* Pd at the Σ11 (332)[11̄0] symmetric tilt grain boundary of fcc Cu, Cu substitutional site, 3.6 Å off the boundary plane, 1 solute/1.20 nm²: r²SCAN (remark: this method missed its lab check) segregation energy from a substitutional site in bulk Cu (negative if bound) -0.12 eV
* Mo at the Cu(111)/TaN(0001) coincidence interface with N-terminated WC-type TaN, substitutional solute on the Cu sublattice at 0.2 Å from the interfacial plane, 0.66 nm² per solute, 4:3 supercell matching, rotation 30°, in-plane strain in TaN of -0.6% and -0.6%: r²SCAN (remark: not checked against measurements; an idealized interface, with no sites tried inside the TaN; the two sides sheared, so it depends on the coverage) segregation energy from a substitutional site in bulk Cu (negative if bound) -2.17 eV